Computed values

Ca$_{2}$Pd$_{3}$Ag (R$\bar{3}$m), neutral $\mathrm{V_{Ag}}$ center, relative to the pure elements, supercell of 24 atoms; HSE (remark: doubtful: it includes the strain energy of another functional's geometry); defect formation energy 1.30 eV
Cd$_{6}$STe$_{5}$ (C222), neutral $\mathrm{V_{Te}}$ center (site 1 of 3), relative to the pure elements, supercell of 24 atoms; SCAN (remark: doubtful: it includes the strain energy of another functional's geometry); defect formation energy 2.58 eV
TiCo$_{3}$Al$_{2}$ (Cmmm), neutral $\mathrm{V_{Al}}$ center (site 2 of 3), relative to the pure elements, supercell of 36 atoms; r²SCAN (remark: doubtful: it includes the strain energy of another functional's geometry); defect formation energy 3.60 eV
Ca3Pd2Ag (P4/mmm), neutral Ag vacancy, 24-atom cell, from the pure elements; HSE (remark: doubtful: it includes the strain energy of another functional's geometry); defect formation energy 0.63 eV
HfSn$_{3}$S$_{6}$Se$_{2}$ (Pm), neutral $\mathrm{V_{Sn}}$ center (next to 6 S), relative to the pure elements, supercell of 24 atoms; rev-vdW-DF2; defect formation energy 3.04 eV
PdZn$_{8}$ (I4/mmm), neutral $\mathrm{H_{i}}$ center, 27-atom supercell, Zn-rich conditions; GAM (remark: doubtful: it includes the strain energy of another functional's geometry); defect formation energy 1.54 eV
CsGaP (Immm), neutral $\mathrm{H_{i}}$ center, relative to the pure elements, supercell of 30 atoms; GGA-PBEsol; defect formation energy -0.12 eV
CoNi$_{7}$Ge$_{4}$ (Pm), neutral $\mathrm{V_{Ni}}$ center (site 3 of 7), relative to the pure elements, supercell of 24 atoms; LDA (remark: doubtful: it includes the strain energy of another functional's geometry); defect formation energy 0.84 eV
Mo$_{7}$Ag (P4/mmm), neutral $\mathrm{V_{Ag}}$ center, 32-atom supercell, Mo-rich conditions; GGA-PBEsol; defect formation energy 3.34 eV
Ni3CuAl4 (Im-3m), neutral Cu vacancy, 32-atom cell, from the pure elements; HSE (remark: doubtful: it includes the strain energy of another functional's geometry); defect formation energy 0.35 eV
MgIn$_{2}$SnO$_{6}$ (R3), neutral $\mathrm{V_{Mg}}$ center, relative to the pure elements, supercell of 40 atoms; r²SCAN; defect formation energy 9.99 eV
BaMg2Sb2 (C2/c), neutral O interstitial, 40-atom cell, from the pure elements; GGA-PBEsol; defect formation energy -2.74 eV
Au4Al (I4/m), neutral Al vacancy, 25-atom cell, Au-rich; SevenNet-l3i5 (machine-learned potential); defect formation energy 0.15 eV
La2Rh3Al (R-3m), neutral H interstitial, 24-atom cell, from the pure elements; MACE-MPA-0 (machine-learned potential); defect formation energy -0.22 eV
Rb$_{2}$KTeH (P4/mmm), neutral $\mathrm{V_{H}}$ center, relative to the pure elements, supercell of 40 atoms; GGA-PBEsol; defect formation energy 1.14 eV
Ba2SrPbSe4 (P2/m), neutral Se vacancy (next to 3 Ba, 2 Pb and 1 Sr), 32-atom cell, from the pure elements; GGA-PBEsol; defect formation energy 3.60 eV
MgCd$_{2}$Se$_{2}$Te (P3m1), neutral $\mathrm{Se_{Te}}$ center, relative to the pure elements, supercell of 24 atoms; r²SCAN+rVV10 (remark: doubtful: it includes the strain energy of another functional's geometry); defect formation energy -0.46 eV
Y$_{2}$AuIn$_{8}$ (P4/mmm), neutral $\mathrm{V_{In}}$ center (site 1 of 3), relative to the pure elements, supercell of 33 atoms; r²SCAN+D3(BJ)-ATM (remark: doubtful); defect formation energy 0.92 eV
Ag$_{2}$Cu$_{3}$NiSn$_{2}$ (Pmm2), neutral $\mathrm{Cu_{Sn}}$ center (site 1 of 2), relative to the pure elements, supercell of 32 atoms; GGA-PBEsol; defect formation energy 0.69 eV
ordered CdSe$_{0.25}$Te$_{0.75}$ (Pm), neutral $\mathrm{Cd_{Te}}$ center (site 3 of 6), relative to the pure elements, supercell of 32 atoms; vdW-DF-C09 (remark: doubtful: it includes the strain energy of another functional's geometry); defect formation energy 2.93 eV
Na2Nb2Se3S (P3m1), neutral Se vacancy (site 3 of 3), 32-atom cell, from the pure elements; r²SCAN+rVV10; defect formation energy 4.08 eV
NbAu$_{2}$Ag (Cm), neutral $\mathrm{Au_{i}}$ center, relative to the pure elements, supercell of 36 atoms; TM (remark: doubtful: it includes the strain energy of another functional's geometry); defect formation energy 3.79 eV
Pd2Ge (I4/mmm), neutral Pd-on-Ge antisite, 24-atom cell, Pd-rich; PET-MAD-S 1.6 (machine-learned potential) (remark: doubtful: it relaxed to a cell whose proportions differ from the given one's by over 8%); defect formation energy 0.75 eV
W$_{2}$MoVTe$_{8}$ (P3m1), neutral $\mathrm{v_{Te}}$ center (site 2 of 8), relative to the pure elements, supercell of 36 atoms; rVV10; defect formation energy 0.77 eV
CuIn$_{5}$S$_{4}$Se$_{4}$ (P$\bar{4}$2m), neutral $\mathrm{V_{In}}$ center (next to 2 S and 2 Se), relative to the pure elements, supercell of 28 atoms; r²SCAN+D3(BJ)-ATM (remark: doubtful: it includes the strain energy of another functional's geometry); defect formation energy 4.10 eV
Sr2Au3Sn4Ge (P-4m2), neutral Ge-on-Au antisite (5-fold site), 30-atom cell, from the pure elements; GGA-PBEsol; defect formation energy 1.22 eV
ZrAuZn$_{4}$ (P6/mmm), neutral $\mathrm{V_{Zn}}$ center, relative to the pure elements, supercell of 36 atoms; HSE (remark: doubtful: it includes the strain energy of another functional's geometry); defect formation energy 0.27 eV
RuPtNi$_{2}$Al$_{4}$ (P4mm), neutral $\mathrm{V_{Pt}}$ center, relative to the pure elements, supercell of 32 atoms; vdW-DF-cx (remark: doubtful: it includes the strain energy of another functional's geometry); defect formation energy 1.89 eV
ZrCuGa (Imm2), neutral $\mathrm{V_{Zr}}$ center (site 2 of 2), relative to the pure elements, supercell of 24 atoms; r²SCAN; defect formation energy 3.35 eV
cadmium sulfide (P1), neutral $\mathrm{V_{S}}$ center (site 2 of 6), 36-atom supercell, Cd-rich conditions; GGA-PBEsol; defect formation energy 1.49 eV
Hf$_{3}$NbCN$_{2}$ (Imm2), neutral $\mathrm{V_{C}}$ center, relative to the pure elements, supercell of 35 atoms; r²SCAN-L (remark: doubtful: it includes the strain energy of another functional's geometry); defect formation energy 1.36 eV
YFe$_{3}$Ni$_{2}$ (P6/mmm), neutral $\mathrm{V_{Y}}$ center, relative to the pure elements, supercell of 36 atoms; SevenNet-0 (machine-learned potential); defect formation energy 3.66 eV